First-principles data

ordered PdSe0.75S1.25 (P3m1) by PET-OMat-S (machine-learned potential) (remark: doubtful: it includes the strain energy of another functional's geometry) => formation energy -0.21 eV per atom
ordered ZnS0.6Te0.4 (Cm), neutral tellurium-on-zinc antisite defect (Te_Zn) (site 2 of 5), relative to the pure elements, supercell of 30 atoms by r²SCAN => formation energy 3.41 eV
RhPtCu2 (R3m), (11-20) surface, 4.0 Å film by r2SCAN+SOC => calculated band gap 0.00 eV
PdNbHf (P4/nmm) by BEEF-vdW => density of states within about 0.2 eV of the Fermi level 0.753 states/eV per atom
RuZr4 (I4/m), (110) face, slab thickness = 11.0 Å by optB88-vdW => density of states within about 0.2 eV of the Fermi level 1.049 states/eV per atom
InLaCa2Se3S (Pm) by MS1 (remark: doubtful: the gap is so narrow that the bands may be inverted) => hole mass (harmonic mean over directions) 0.488 m_e
Ba4Mg4SiGe3 (Pm) by MACE-MPA-0 (machine-learned potential) => bulk modulus 34 GPa
GaBNP, neutral vacancy on the nitrogen sublattice (V_N) in a sheet, relative to the pure elements, supercell of 32 atoms by PBEsol+D3 (remark: doubtful: it includes the strain energy of another functional's geometry) => formation energy 3.74 eV
Mo3V5 (P4/mmm), (110) face, slab thickness = 10.7 Å by r²SCAN => surface energy 2.74 J/m²
ZrScN2 (R-3m), (11-20) face, slab thickness = 11.2 Å by LDA (remark: doubtful: it includes the strain energy of another functional's geometry) => surface energy 3.17 J/m²
PdHf6As2 (P31m), substitutional tantalum on the hafnium site (Ta_Hf) (4-fold site), sublattice concentration 1/18 by SOGGA => density of states within about 0.4 eV of the Fermi level 0.596 states/eV per atom
P2S3 (diphosphorus trisulfide) (Pmn2_1), freestanding sheet, 3 ML by HSE12s => calculated band gap 3.40 eV
Cu2Ag2Co (I4/mmm) by GAM (remark: doubtful: it includes the strain energy of another functional's geometry) => formation energy 0.22 eV per atom
GaPt2Si (P2_1/m), (001) face, slab thickness = 6.2 Å by PBEsol => work function 3.95 eV
Cu6BiPS8 (F-43m) by PBEsol => density of states within about 0.4 eV of the Fermi level 0.393 states/eV per atom, energy of mixing from Cu3BiS4 and Cu3PS4 in the P-43m structure 42.42 meV/atom
VMg2Br6 (C2/m), freestanding sheet, 1L by LDA => ionization energy 4.63 eV
Ni6SiS2 (I4mm), (100) face, slab thickness = 5.2 Å by r2SCAN+rVV10 => density of states within about 0.2 eV of the Fermi level 0.823 states/eV per atom
Ni2Sc3Mg (P4/mmm) by SevenNet-l3i5 (machine-learned potential) => lowest optical phonon at the zone centre (negative if imaginary) 70.35 cm⁻¹
GaPt2Ti (Pmmn) by r²SCAN => lattice constant a 4.622 Å, lattice constant b 5.513 Å, lattice constant c 4.714 Å
CaRuO4 (I41/amd) by PBEsol+DMFT => largest lasting moment of a d shell in the paramagnet 1.232 μB, largest instantaneous moment of a d shell 1.926 μB
V2Nb4C3 (P31m) by PBEsol => density of states within about 0.2 eV of the Fermi level 0.565 states/eV per atom
Al4GaLa3O12 (Cm) by HSE06 => mean distance from La to its 7 nearest neighbours 2.537 Å, mean distance from Ga to its 7 nearest neighbours 2.397 Å
Cu6PdPt5 (P2/m), (001) face, slab thickness = 6.5 Å by HSE06 (remark: doubtful: it includes the strain energy of another functional's geometry) => surface energy 1.44 J/m²
Al5Ag4Ca2 (Fmmm), substitutional tin on the aluminum site (Sn_Al) (site 3 of 3), sublattice concentration 1/15 by r²SCAN => lattice constant a 5.492 Å, lattice constant b 9.495 Å, lattice constant c 17.35 Å, mean distance from the doped site to its 6 nearest neighbours 2.766 Å, change in volume per atom 1.491 %